Computed values

Task: estimate the r2SCAN meta-GGA result for a neutral Sc vacancy (next to 4 Au, 4 Rh and 6 Sc) in Sc3RhAu2 (P4/mmm) (24-atom cell).
Answer: average outward breathing displacement of the defect's nearest neighbours -0.030 Å and largest displacement magnitude among host-lattice atoms 0.447 Å

Task: estimate the r2SCAN meta-GGA result for Be<sub>4</sub>Sn<sub>4</sub>P<sub>4</sub>Bi<sub>3</sub>Sb (P1, no. 1).
Answer: atomic volume 24.5 Å³/atom